Simulation summary

When NiSnSb2S6 (space group P21/c, No. 14) is calculated with r2SCAN+rVV10, the maximum atomic magnetic moment μ_max is 1.38 μB, the magnetic polarization J is 0.00 T and the magnetic energy difference ΔE = E_other − EFM (lowest-energy other order) is -22 meV per magnetic atom.
When Cu2MgGeSe4 (space group Pc, No. 7) is calculated with r2SCAN+rVV10, the atomic volume is 22.4 Å^3/atom.
We ran r²SCAN on Ti3MnZn2C (space group Fd-3m, No. 227) and found that its maximum atomic magnetic moment μ_max is 3.59 μB, its magnetic polarization J is 0.26 T, its unsigned degree of spin polarisation at EF is 10 % and its magnetic energy difference ΔE = E_other − EFM (lowest-energy other order) is 68 meV per magnetic atom.
When CuHgO2 (space group I41/a) is calculated with HSE06, the mean AM spin splitting at the HSE06 level is 0.079 eV.
When HgSc5Cr5F30 (space group Amm2, No. 38) is calculated with r2SCAN+U, the modulus of rigidity (G) is 42 GPa and the Young's modulus (Y) is 110 GPa.
We ran r²SCAN on YMn2Al2B (space group P4/mmm) and found that its atomic volume is 15.0 Å^3/atom.
We ran r2SCAN+rVV10 on YBiIrO5 (space group P21/c, No. 14) and found that its enthalpy of formation is -1.88 eV per atom.
We ran r2SCAN+rVV10 on the (10-12) surface of SrCaAu2As2 (space group P-3m1) and found that its work function is 3.53 eV.
When Mg2C3 (space group Pnnm) is calculated with r²SCAN, the calculated Eg is 1.98 eV.
We ran HSE06 on NaAlHfSe4 (space group C2/m, No. 12) and found that its calculated Eg is 1.56 eV.
We ran r²SCAN on Li4BaAl2P4 (space group Immm, No. 71) and found that its atomic volume is 18.4 Å^3/atom.
We ran r²SCAN on HfFe (space group Cmcm, No. 63) and found that its atomic volume is 16.8 Å^3/atom.